Computed values

| Compound | Case | Theory | Remark | log k (base 10, k in s⁻¹) for the surface reaction from the adsorbed state at 250 °C |
|---|---|---|---|---|
| amorphous SiO2 surface with an OH density of 4.1 nm⁻² | reaction O-H* + Hf(OtBu)4 → O-Hf(OtBu)3* + tBuOH (Hf(OtBu)4 = tetrakis(tert-butoxo)hafnium) at a full inhibitor layer of butylphosphonic acid (bound by BuPO3H2 + OH* → PC4H10O3* + H2O; 3.4 per nm²), less one molecule per cell,, 1.45 nm² cell, gas at 10 Pa | transition-state theory on HSE06-D3(BJ)//r2SCAN+rVV10 | not checked against measurements; from a constrained structure, not a true saddle; one patch of a glass that a learned potential made; the slab has a lower form; with estimated vibrations | -6.6 |